- P-62m CaP(10-10) on R-3m Sr3V2O8(01-12): r2SCAN+rVV10 with HSE06 band edges hole barrier from CaP into Sr3V2O8 4.71 eV, electron barrier from Sr3V2O8 into CaP 0.504 eV
- SiGe (Ge fraction 0.90625)/Zn0.875Cd0.125S0.5Se0.3125Te0.1875 heterojunction, pseudomorphic on GaAs(110): HSE06 + spin-orbit coupling hole barrier from Si0.09375Ge0.90625 into Zn0.875Cd0.125S0.5Se0.3125Te0.1875 1.45 eV, theoretical bandgap of Si0.09375Ge0.90625 0.745 eV, theoretical bandgap of Zn0.875Cd0.125S0.5Se0.3125Te0.1875 2.18 eV